cubic cesium germanide (CsGe) (space group P-43n)
functional: DFT (r2SCAN)
net magnetization: 0.00 μB per atom